Zn5CdS6 [#156], 1.5 GPa by PBEsol => m_e* 0.17 m_e
PtPd3Si4 [Pm] by PET-OMat-S (machine-learned potential) => incompressibility 150 GPa
B4P2AsSb [Pmm2] by GFN1-xTB (tight binding) => lowest optical-branch frequency at the BZ center (negative for an imaginary mode) 115.2 cm⁻¹
Ga2AlAs2Sb [P3m1] by PBEsol => V/N 24.7 A^3/atom
Zn3CdO4 [#115] by MACE-MPA-0 (machine-learned potential) => arithmetic mean of the Voigt and Reuss shear moduli 32.33 GPa, modulus of elasticity (Hill average) 88.67 GPa, elastic stiffness coefficient c11 176.4 GPa, elastic stiffness coefficient c12 63.82 GPa, elastic stiffness coefficient c13 103.2 GPa, elastic stiffness coefficient c33 139.5 GPa
brookite titania [#61] by mBJ => theoretical bandgap energy 3.24 eV [expt.: band gap = 3.2 eV (brookite)]
stannous oxide [#36] by PBE+D3(BJ) => hole effective mass (harmonic mean over directions) 0.910 m_e
SnAl2SrO6 [#121], 6 GPa by PBEsol => V/N 10.0 A^3/atom
Ni3Co3Pt2 [#99] by SevenNet-l3i5 (machine-learned potential) => E_form -0.09 eV atom⁻¹
InGaSTe2, sheet, on the lattice of InSbSTe2 by PBE (remark: doubtful) => vacuum work function 5.29 eV
Janus SnSSe [P3m1], +2.4% uniaxial strain along [11-20] by PBEsol+D3 => V/N 23.6 A^3/atom
bismuth tantalate [#88] by r2SCAN (remark: doubtful: it includes the strain energy of another functional's geometry) => ΔE relative to Cmmm -122.5 meV atom⁻¹